Ti3NbFe2 (space group P4/mmm), (110) surface, 4.1 Å film by DFT (PBEsol) => work function 4.15 eV
In2Ga3AlAs6 (space group Pmm2), Sn substituting for As (site 4 of 4), 1 in 12 by r²SCAN+D3(BJ) (remark: doubtful: it includes the strain energy of another functional's geometry) => substitution energy 1.61 eV
AgCu₂In₈Ni (space group C222, No. 21), Cu-site Cd (next to 8 In and 2 Ni), 1-in-6 replacement by hybrid DFT (HSE06) => density of states within about 0.4 eV of the Fermi level 0.324 states/eV per atom
GeMg₂O₆Sn₃ (space group Cm, No. 8) by r²SCANh => onset of strong absorption (10 per μm) 3.186 eV, reflectance at 589 nm 16.11 %, refractive index at 589 nm 2.341, extinction coefficient at 589 nm 0.000, refractive index at 193 nm 1.683, extinction coefficient at 193 nm 1.266
BiF₆Ni (space group R3̄, No. 148), Ni-site Mn, 1-in-4 replacement by r²SCAN+rVV10 => density of states within about 0.4 eV of the Fermi level 0.377 states/eV per atom, spin polarisation near the Fermi level -31.62 %, largest spin moment on one atom 2.579 μB
Ag₂BaTe₂ (010) (space group Pnma, No. 62), 6.9 Å thick film by DFT (PBEsol) => surface energy 0.48 J/m2
Br₆HfLi₂ (space group P3̄1m, No. 162) by DFT (LDA) (remark: doubtful) => hole mass (harmonic mean over directions) 0.991 m_e
FeNiZn₂ (space group P4/mmm, No. 123) by hybrid DFT (HSE06) => magnetic moment 0.65 μB/atom
ScInS2, (11-20) film, about 7 Å thick (on the ordered crystal's own axes) by mTASK => electron affinity 3.31 eV
Ba₂CaS₃ (space group P3̄m1, No. 164) by SG4 => calculated widest gap near the Fermi level 1.939 eV, calculated gap between filled and empty levels 1.939 eV
PdPt₃Te₈ (space group R3̄, No. 148) by DFT (r2SCAN) (remark: doubtful: differences from other cells or methods may come from unequal k-meshes, smearings or other settings) => bulk modulus 93 GPa
Co₅Hf₄Y (space group P4/mmm, No. 123) by MACE-MPA-0 (machine-learned potential) => shear modulus (Hill average) 50.82 GPa, Young's modulus (Hill average) 134.2 GPa, elastic constant C11 207.2 GPa, elastic constant C12 91.85 GPa, elastic constant C13 79.38 GPa, elastic constant C33 203.8 GPa